Computed values

Formula & System & Functional & Remark & Rice-Wang change in the work of separation per solute atom (negative if embrittling) (solute at its most stable site on either fracture surface) [eV] & Change in the work of separation per area (solute at its most stable site on either fracture surface) [J/m²] \\
\hline
Al at the bcc Mo Σ3(110) twist grain boundary & 1 solute atom per 0.84 nm² & r2SCAN meta-GGA & only its sign was checked against measurements & -0.80 & -0.15 \\